First-principles data

formula & space group & theory & remark & formation enthalpy [eV per atom] \\
\hline
cubic InPdRhY & F-43m, no. 216 & HSE06 hybrid DFT & doubtful: it includes the strain energy of another functional's geometry & -0.94 \\